DFT results

r2SCAN+rVV10 gives CoNbTe2 in Cmce a density of 7.44 g cm⁻³. r2SCAN meta-GGA gives GdRu2Si2 in I4/mmm a per-atom electron population of the occupied Gd(5d) states of 2.0, a centroid of the occupied Gd 5d PDOS (EF = 0) of -2.81 eV, a per-atom electron population of the occupied Gd(4f) states of 7.1, a centroid of the occupied Gd 4f PDOS (EF = 0) of -5.13 eV, a per-atom electron population of the occupied Ru(4d) states of 7.5 and a centroid of the occupied Ru 4d PDOS (EF = 0) of -2.47 eV. r2SCAN+U shifted to the HSE06 gap predicts that Ba1 F6 Mn1 in R3̄, rhombohedral has a long-wavelength refractive index of 1.60, an ion-clamped dielectric constant of 2.55, a n(589 nm) of 1.62, a static electronic birefringence of 0.003, a double refraction for 589 nm light of 0.003 and a reciprocal dispersive power of 43. r2SCAN+U predicts that Ba1 Cr1 F7 Mg1 in P2₁/c, monoclinic has a C44 of 36.2 GPa, a C55 of 36.1 GPa, a C66 of 42.0 GPa, a C15 of 8.4 GPa, a C25 of -5.6 GPa and a C35 of 7.2 GPa. r2SCAN meta-GGA predicts that O5 Pb1 U1 Zn1 in C2/c, monoclinic has a calculated minimum direct band gap with spin-orbit coupling of 1.90 eV. r2SCAN meta-GGA predicts that MnNi5Rh4 in C2/m has a main component Vzz of the EFG tensor at Mn of 1.50 ×10²¹ V/m², a quadrupole asymmetry parameter for manganese of 0.85, an unsigned quadrupole coupling constant (QCC) of Mn of 12.0 MHz and a highest nuclear quadrupole resonance frequency of manganese of 3.24 MHz. r2SCAN+U predicts that Cr1 Mo1 O4 in I4₁md, tetragonal has a total magnetic moment per atom of 0.7 μ_B/atom. r2SCAN meta-GGA gives Ge2 K2 O6 Th1 in C2/m, monoclinic a hole effective mass at 3° from the c axis of 0.57 mₑ, a b-axis hole effective mass of 0.92 mₑ and a hole effective mass at 3° from the normal to the bc plane of 6.1 mₑ. r2SCAN+rVV10 shifted to the HSE06 gap gives C₂H₁₀F₁₀N₂Np₂ in C2/c, monoclinic an energy at which direct absorption first reaches 1 per micrometre of 3.91 eV, a calculated E_onset − Eg of 0.09 eV, an energy at which direct absorption first reaches 10 per micrometre of 6.67 eV, an absorption coefficient at 589 nm from direct transitions of 0.00 per μm and a maximum theoretical PV efficiency for a 0.5-micrometer-thick absorber (direct absorption only) of 0.1 %. r2SCAN+U predicts that Ba2Fe2As4O11 in I4/mcm has a C11 of 156 GPa, a C12 of 79.4 GPa, a C13 of 25.3 GPa, a C33 of 77.0 GPa, a C44 of 21.8 GPa and a C66 of 60.3 GPa. HSE06 hybrid DFT predicts that Fr2In2As2O in C2/m has a calculated minimum direct energy gap of 1.47 eV, a calculated band gap with SOC of 1.35 eV and a calculated minimum direct band gap with spin-orbit coupling of 1.35 eV. r2SCAN meta-GGA predicts that Pt2GaGe in P21/m has a mean ε2 over 800–2500 nm (interband only, no Drude term) of 23. r2SCAN meta-GGA predicts that YZn2In in Pmma has an ε2^inter(0.5 eV) of 74, an ε2^inter(0.75 eV) of 47, an ε2^inter(1 eV) of 43, an ε2^inter(1.25 eV) of 30, an ε2^inter(1.5 eV) of 28 and an ε2^inter(2 eV) of 27. r2SCAN meta-GGA predicts that Ca6 H1 N1 Sn2 in Fm3̄m, cubic has a hull distance of 0.0 meV/atom, a cohesive energy per atom of 3.54 eV atom⁻¹, a density of 3.46 g cm⁻³ and a ΔEf with SOC of -0.924 eV atom⁻¹. r2SCAN meta-GGA predicts that Si6 Ta2 W1 in C222, orthorhombic has an average volume per atom of 14 Å^3/atom. r2SCAN meta-GGA predicts that B2 In5 Ir6 in P6̄2m, hexagonal has a per-atom electron population of the occupied B(2p) states of 2.5 and a centroid of the occupied B 2p PDOS (EF = 0) of -4.83 eV. r2SCAN meta-GGA predicts that Co2 Ga1 Lu6 in Immm, orthorhombic has an avg. Bader charge (Lu) of 1.02 e, an avg. Bader charge (Co) of -2.01 e and an avg. Bader charge (Ga) of -2.12 e. r2SCAN meta-GGA gives KGa(SeO4)2 in C2/m a closest Se–O contact distance of 1.61 Å, a closest Ga–O contact distance of 1.94 Å and a closest K–O contact distance of 2.81 Å. r2SCAN meta-GGA gives Mg1 Nb1 Ru2 in P4/mmm, tetragonal an optical absorption per unit volume of a small spherical particle in water between 400 and 700 nm of 9.5 μm²/μm³ and an optical absorption per unit volume of a small spherical particle in water between 700 and 1350 nm of 6.0 μm²/μm³. r2SCAN+rVV10 gives TlF4 in C2/m an average volume per atom of 15 Å^3/atom. r2SCAN meta-GGA gives NiFeS4 in P21/c a slowest spin-wave velocity vsw of 26 km s⁻¹. r2SCAN meta-GGA predicts that Fe4 Ge2 Yb1 in P4₂/mnm, tetragonal has an ε2^inter(3 eV) of 12 and an ε2^inter(5 eV) of 7.2. r2SCAN meta-GGA predicts that Am2 Ba3 Ir2 O12 Sr1 in P4̄, tetragonal has an abs(m_spin) on Am (SOC) of 4.56 Bohr magnetons, an abs(m_spin) on Ir (SOC) of 0.49 Bohr magnetons and a total ms (with SOC) of 7.92 μB per formula unit. r2SCAN meta-GGA predicts that Ag1 B1 Pd2 in R3m, rhombohedral has an unscreened Drude plasma energy of 5.71 eV, a minimum principal-axis bare plasma energy ħω_p,min of 5.13 eV, a lowest plasmon excitation energy of 10.98 eV, a localised surface plasmon Q factor (−ε1/ε2) for 633 nm light of 0.06, a solar absorptance of an opaque sample of 40 % and a T_lum (film thickness 10 nm) of 27 %. r2SCAN+rVV10 gives Cl2 Cr1 F4 in C2/m, monoclinic an unsigned quadrupole coupling constant (QCC) of Cl of 95.0 MHz and a highest nuclear quadrupole resonance frequency of chlorine of 49.5 MHz. r2SCAN meta-GGA gives Au5 Ba2 In3 in Ibam, orthorhombic a per-atom electron population of the occupied Ba(5p) states of 6.0, a centroid of the occupied Ba 5p PDOS (EF = 0) of -13.93 eV, a per-atom electron population of the occupied Au(5d) states of 9.7, a centroid of the occupied Au 5d PDOS (EF = 0) of -4.59 eV, a per-atom electron population of the occupied In(5s) states of 1.5 and a centroid of the occupied In 5s PDOS (EF = 0) of -5.58 eV. r2SCAN meta-GGA predicts that Cr2 Ni3 Rh3 in Pmmm, orthorhombic has a Re εr at 633 nm wavelength of -3.1 and an imaginary part of the dielectric function at 633 nm of 46. r2SCAN+U predicts that Ag1 O8 S2 V1 in C2/m, monoclinic has a calculated band gap of 1.1 eV. r2SCAN meta-GGA gives Eu1 Tl3 in P6₃/mmc, hexagonal a C11 of 42.3 GPa, a C12 of 32.2 GPa, a C13 of 32.5 GPa, a C33 of 59.9 GPa and a C44 of 12.9 GPa. r2SCAN+U gives Al1 B2 Mn2 O8 Y1 in Pc, monoclinic a bulk modulus divided by modulus of rigidity of 2.48, a vl of 7.23 km s⁻¹, a transverse sound velocity of 3.70 km s⁻¹, an average sound speed v_avg of 4.15 km s⁻¹, a Debye temperature of 558 K and a κL,min of 1.7 W/mK. r2SCAN meta-GGA gives Mg1 Nb1 Rh2 in I4/mmm, tetragonal a per-atom electron population of the occupied Nb(4d) states of 4.2, a centroid of the occupied Nb 4d PDOS (EF = 0) of -3.29 eV, a per-atom electron population of the occupied Rh(4d) states of 8.4 and a centroid of the occupied Rh 4d PDOS (EF = 0) of -3.24 eV. r2SCAN meta-GGA predicts that FeRuRh4 in Pmmm has a Drude plasma energy ħΩ_p of 3.46 eV, a Fermi velocity vF (rms) of 2.49 ×10⁵ m/s, a ρ0λ product of 11.4 ×10⁻¹⁶ Ω m², a smallest principal plasma frequency of 3.16 eV, a largest intraband plasma frequency of 3.87 eV and an electrical resistivity times electron mean free path (ρ·λ) for transport along the best axis of 10.1 ×10⁻¹⁶ Ω m².